DFT results

We ran r²SCAN on NbAl3 (niobium trialuminide) [No. 139] (D022 structure, under a constant hydrostatic pressure of 8 GPa, in tension along [100], other stresses relaxed, stress and strain counted from the hydrostatic state) (remark: past the first instability in r2SCAN) and found that its Nb-Al bond length (most elongated bond of this type) under a tensile strain of 15% is 3.033 angstrom, its Nb-Al bond length (most elongated bond of this type) under a tensile strain of 16.2% is 3.055 angstrom and its Nb-Al bond length (most elongated bond of this type) under a tensile strain of 17.5% is 3.124 angstrom.